Computed values

orthorhombic Mg<sub>2</sub>PbRb<sub>4</sub>Sn [Amm2] was studied in DFT (r2SCAN), where its number of electrons in occupied 5s states per Sn atom equals 1.7, its occupied Sn 5s band center relative to the valence band maximum equals -6.45 eV, its number of electrons in occupied 5p states per Sn atom equals 4.1 and its occupied Sn 5p band center relative to the valence band maximum equals -0.81 eV. Within DFT (r2SCAN), orthorhombic Ag<sub>6</sub>MgZn<sub>5</sub> [Cmmm] is found to have an unscreened Drude ħω_p of 8.34 eV, a minimum unscreened plasma energy over polarizations of 8.11 eV, a plasmonic quality factor −ε<sub>1</sub>/ε<sub>2</sub> at 633 nm of 3.0, a solar absorptivity of the opaque material of 18 %, a visible transmittance T<sub>vis</sub> at a film thickness of 10 nm of 43 % and a width of the hyperbolic region of 0.00 eV. Within r2SCAN+rVV10, triclinic C<sub>12</sub>H<sub>13</sub>N<sub>3</sub>O<sub>5</sub> [P-1] is found to have an energy offset between the first and second valence bands of 0.14 eV. hexagonal Fe<sub>17</sub>Yb<sub>2</sub> was studied in DFT (r2SCAN), where its E<sub>f</sub> equals 0.06 eV per atom. orthorhombic LaSc<sub>5</sub>Zn<sub>6</sub> [Immm] was studied in DFT (r2SCAN), where its site-resolved magnetic moment (La) equals 0.12 μ_B. orthorhombic BaFeO<sub>4</sub>Sr [Cmcm] was studied in r2SCAN+U, where its Fe–O nearest-neighbor distance equals 1.91 Å, its Ba–O nearest-neighbor distance equals 2.62 Å and its Sr–O nearest-neighbor distance equals 2.64 Å. Within hybrid DFT (HSE06), orthorhombic AuPdPtTe<sub>4</sub> [Imma] is found to have a calculated E<sub>g</sub> of 0.00 eV. Cs3GaPu2Br9 [P-3m1] was studied in r2SCAN+rVV10, where its Pu–Br nearest-neighbor distance equals 2.86 Å, its Ga–Br nearest-neighbor distance equals 2.95 Å and its Cs–Br nearest-neighbor distance equals 4.03 Å.